{"formula": "rhombohedral Al2VB2O7", "sg": "R32", "xc": "r²SCAN", "theoretical widest gap in the density of states around EF [eV]": 2.103, "theoretical E_LUMO − E_HOMO [eV]": 2.103}